Simulation summary

| Compound | Symmetry | Functional | Result |
|---|---|---|---|
| NOClF4 | No. 108 | r2SCAN+rVV10 | absolute value of the nuclear quadrupole coupling constant of chlorine 150 MHz; highest ν_NQR(Cl) 74.9 MHz; principal component of the electric field gradient at the oxygen site -5.04 ×10²¹ V/m²; (V_xx − V_yy)/V_zz at the O site 0.00; absolute value of the nuclear quadrupole coupling constant of oxygen 3.12 MHz; highest ν_NQR(O) 0.937 MHz |
| CaIr4B4 | No. 86 | r²SCAN | absolute value of the nuclear quadrupole coupling constant of boron 1.50 MHz; highest ν_NQR(B) 0.795 MHz |
| Sc3Ir3Ge2Si | No. 189 | r²SCAN | absolute value of the nuclear quadrupole coupling constant of germanium 23.8 MHz; highest ν_NQR(Ge) 3.97 MHz; principal component of the electric field gradient at the silicon site -1.54 ×10²¹ V/m²; (V_xx − V_yy)/V_zz at the Si site 0.00 |
| RbBaBiO4 | No. 107 | r²SCAN | absolute value of the nuclear quadrupole coupling constant of barium 27.3 MHz; highest ν_NQR(Ba) 13.6 MHz; principal component of the electric field gradient at the bismuth site -45.9 ×10²¹ V/m²; (V_xx − V_yy)/V_zz at the Bi site 0.00; absolute value of the nuclear quadrupole coupling constant of bismuth 468 MHz; highest ν_NQR(Bi) 78.0 MHz |
| Cs2Cu2NbTe4 | C222 | r2SCAN+rVV10 | absolute value of the nuclear quadrupole coupling constant of niobium 47.9 MHz; highest ν_NQR(Nb) 7.94 MHz; principal component of the electric field gradient at the tellurium site 17.5 ×10²¹ V/m²; (V_xx − V_yy)/V_zz at the Te site 0.80 |
| K2Li2NpO4 | No. 12 | r2SCAN+U | absolute value of the nuclear quadrupole coupling constant of lithium 0.093 MHz; highest ν_NQR(Li) 0.046 MHz |
| BaScS2F | No. 123 | r²SCAN | absolute value of the nuclear quadrupole coupling constant of scandium 3.19 MHz; highest ν_NQR(Sc) 0.684 MHz; principal component of the electric field gradient at the sulfur site 1.85 ×10²¹ V/m²; (V_xx − V_yy)/V_zz at the S site 0.45; absolute value of the nuclear quadrupole coupling constant of sulfur 3.10 MHz; highest ν_NQR(S) 1.60 MHz |
| SrMnFeAs2 | No. 119 | r²SCAN | absolute value of the nuclear quadrupole coupling constant of arsenic 38.6 MHz; highest ν_NQR(As) 21.4 MHz |
| KHoBeF6 | P21/m | r²SCAN | absolute value of the nuclear quadrupole coupling constant of beryllium 0.111 MHz; highest ν_NQR(Be) 0.061 MHz |
| Na2Bi(AsO4)(CO3) | No. 11 | r²SCAN | absolute value of the nuclear quadrupole coupling constant of arsenic 40.2 MHz; highest ν_NQR(As) 21.6 MHz |
| ScZr2Cu4Si4 | Immm | r²SCAN | absolute value of the nuclear quadrupole coupling constant of zirconium 14.8 MHz; highest ν_NQR(Zr) 4.29 MHz; principal component of the electric field gradient at the copper site -1.98 ×10²¹ V/m²; (V_xx − V_yy)/V_zz at the Cu site 0.44; absolute value of the nuclear quadrupole coupling constant of copper 10.5 MHz; highest ν_NQR(Cu) 5.44 MHz |
| InAlWO6 | No. 163 | r²SCAN | absolute value of the nuclear quadrupole coupling constant of aluminum 0.095 MHz; highest ν_NQR(Al) 0.029 MHz; principal component of the electric field gradient at the tungsten site 14.0 ×10²¹ V/m²; (V_xx − V_yy)/V_zz at the W site 0.00; principal component of the electric field gradient at the oxygen site 4.07 ×10²¹ V/m²; (V_xx − V_yy)/V_zz at the O site 0.68 |
| KNaSnF6 | No. 33 | r²SCAN | absolute value of the nuclear quadrupole coupling constant of sodium 0.728 MHz; highest ν_NQR(Na) 0.372 MHz; principal component of the electric field gradient at the tin site -1.61 ×10²¹ V/m²; (V_xx − V_yy)/V_zz at the Sn site 0.19 |
| Pd2ZnAl2 | No. 127 | r²SCAN | absolute value of the nuclear quadrupole coupling constant of zinc 25.2 MHz; highest ν_NQR(Zn) 7.56 MHz; principal component of the electric field gradient at the aluminum site 1.98 ×10²¹ V/m²; (V_xx − V_yy)/V_zz at the Al site 0.85; absolute value of the nuclear quadrupole coupling constant of aluminum 7.01 MHz; highest ν_NQR(Al) 1.90 MHz |
| RbGeBr2F | No. 11 | r2SCAN+rVV10 | absolute value of the nuclear quadrupole coupling constant of germanium 69.3 MHz; highest ν_NQR(Ge) 11.5 MHz; principal component of the electric field gradient at the bromine site 23.9 ×10²¹ V/m²; (V_xx − V_yy)/V_zz at the Br site 0.21; absolute value of the nuclear quadrupole coupling constant of bromine 178 MHz; highest ν_NQR(Br) 89.7 MHz |
| NaCrSe2 | No. 166 | r²SCAN | absolute value of the nuclear quadrupole coupling constant of chromium 3.11 MHz; highest ν_NQR(Cr) 1.56 MHz; principal component of the electric field gradient at the selenium site -2.78 ×10²¹ V/m²; (V_xx − V_yy)/V_zz at the Se site 0.00 |
| Hf2ZrPd2 | No. 127 | r²SCAN | absolute value of the nuclear quadrupole coupling constant of zirconium 29.5 MHz; highest ν_NQR(Zr) 8.84 MHz; principal component of the electric field gradient at the palladium site 13.1 ×10²¹ V/m²; (V_xx − V_yy)/V_zz at the Pd site 0.10; absolute value of the nuclear quadrupole coupling constant of palladium 209 MHz; highest ν_NQR(Pd) 62.6 MHz |
| La3Mn2Sb3O14 | No. 166 | r2SCAN+U | absolute value of the nuclear quadrupole coupling constant of antimony 200 MHz; highest ν_NQR(Sb) 60.1 MHz |
| Na3Li3In2F12 garnet | - | r²SCAN | absolute value of the nuclear quadrupole coupling constant of lithium 0.058 MHz; highest ν_NQR(Li) 0.029 MHz; principal component of the electric field gradient at the indium site -3.90 ×10²¹ V/m²; (V_xx − V_yy)/V_zz at the In site 0.00; absolute value of the nuclear quadrupole coupling constant of indium 72.7 MHz; highest ν_NQR(In) 12.1 MHz |
| MnAl (manganese aluminum) | No. 129 | r²SCAN | absolute value of the nuclear quadrupole coupling constant of aluminum 4.95 MHz; highest ν_NQR(Al) 1.48 MHz |
| CuCoF4 | I4/mcm | r2SCAN+U | absolute value of the nuclear quadrupole coupling constant of cobalt 16.2 MHz; highest ν_NQR(Co) 3.47 MHz; principal component of the electric field gradient at the fluorine site -7.30 ×10²¹ V/m²; (V_xx − V_yy)/V_zz at the F site 0.93 |
| C32H36N2O4S2 | No. 2 | r2SCAN+rVV10 | absolute value of the nuclear quadrupole coupling constant of sulfur 26.0 MHz; highest ν_NQR(S) 13.6 MHz |
| VMoRh | No. 129 | r²SCAN | absolute value of the nuclear quadrupole coupling constant of molybdenum 1.41 MHz; highest ν_NQR(Mo) 0.422 MHz; principal component of the electric field gradient at the rhodium site -8.89 ×10²¹ V/m²; (V_xx − V_yy)/V_zz at the Rh site 0.00 |
| Sr2MgIn4Al3 | No. 115 | r²SCAN | absolute value of the nuclear quadrupole coupling constant of magnesium 5.12 MHz; highest ν_NQR(Mg) 1.54 MHz |
| ZrTiSb2 | No. 4 | r²SCAN | absolute value of the nuclear quadrupole coupling constant of titanium 9.77 MHz; highest ν_NQR(Ti) 2.08 MHz |
| CsMnScSe3 | No. 63 | r2SCAN+rVV10 | absolute value of the nuclear quadrupole coupling constant of manganese 22.0 MHz; highest ν_NQR(Mn) 6.59 MHz; principal component of the electric field gradient at the scandium site 1.76 ×10²¹ V/m²; (V_xx − V_yy)/V_zz at the Sc site 0.27; absolute value of the nuclear quadrupole coupling constant of scandium 9.36 MHz; highest ν_NQR(Sc) 1.99 MHz |
| C19H15BINO2 | No. 2 | r2SCAN+rVV10 | absolute value of the nuclear quadrupole coupling constant of nitrogen 3.55 MHz; highest ν_NQR(N) 2.70 MHz; principal component of the electric field gradient at the iodine site 105 ×10²¹ V/m²; (V_xx − V_yy)/V_zz at the I site 0.06; absolute value of the nuclear quadrupole coupling constant of iodine 1751 MHz; highest ν_NQR(I) 525 MHz |
| Na3CuSe2 | R-3c | r2SCAN+rVV10 | absolute value of the nuclear quadrupole coupling constant of copper 52.8 MHz; highest ν_NQR(Cu) 26.4 MHz; principal component of the electric field gradient at the selenium site 9.41 ×10²¹ V/m²; (V_xx − V_yy)/V_zz at the Se site 0.00 |
| SrRu2O6 | P63/mcm | r²SCAN | absolute value of the nuclear quadrupole coupling constant of ruthenium 53.8 MHz; highest ν_NQR(Ru) 16.2 MHz; principal component of the electric field gradient at the oxygen site -4.11 ×10²¹ V/m²; (V_xx − V_yy)/V_zz at the O site 0.89; absolute value of the nuclear quadrupole coupling constant of oxygen 2.55 MHz; highest ν_NQR(O) 0.685 MHz |
| RbMgCoCl5 | No. 15 | r2SCAN+U+rVV10 | absolute value of the nuclear quadrupole coupling constant of magnesium 7.67 MHz; highest ν_NQR(Mg) 2.15 MHz; principal component of the electric field gradient at the cobalt site -1.85 ×10²¹ V/m²; (V_xx − V_yy)/V_zz at the Co site 0.71; absolute value of the nuclear quadrupole coupling constant of cobalt 18.8 MHz; highest ν_NQR(Co) 3.81 MHz |
| TlSn2VBr8 | No. 2 | r2SCAN+U+rVV10 | absolute value of the nuclear quadrupole coupling constant of vanadium 8.02 MHz; highest ν_NQR(V) 1.71 MHz |
| LaCoIn2 | No. 63 | r²SCAN | absolute value of the nuclear quadrupole coupling constant of cobalt 107 MHz; highest ν_NQR(Co) 22.9 MHz; principal component of the electric field gradient at the indium site 6.77 ×10²¹ V/m²; (V_xx − V_yy)/V_zz at the In site 0.48; absolute value of the nuclear quadrupole coupling constant of indium 126 MHz; highest ν_NQR(In) 20.7 MHz |